Calculated properties

| formula | symmetry | system | theory | result |
|---|---|---|---|---|
| C2HfTa | R-3m | (10-10) in-plane biaxial strain of -1% | PBEsol | density of states N(E) averaged over approximately EF ± 0.2 eV 0.274 states/eV per atom; mean carrier speed at the Fermi energy 7.445 10⁵ m/s; energy relative to the unstrained structure 4.770 meV atom⁻¹; mean in-plane stress σ∥ (positive = tensile) -6.690 GPa |
| BrI5Rh2 | Cm | - | PBEsol+DMFT | long-time d-shell moment in the paramagnet (maximum over sites) 0.000 μ_B; maximum equal-time d-shell moment 1.133 μ_B |